Simulation summary

Calculations on Fe_{i} in β-gallium(III) oxide (charge state +3, 5 unpaired electrons) with r2SCAN yield a smallest eigenvalue of the on-site force-constant matrix of Fe of 16.3 eV/Å², an on-site IFC of Fe (intermediate axis) of 19.6 eV/Å² and a Fe self-force constant along the stiffest principal axis of 24.8 eV/Å².